Within the free ion's multiplets, NpAu₂In [Fm3̄m, cubic] is found to have a 300 K effective moment of the f-block ion in the free-ion limit of 2.9 Bohr magnetons.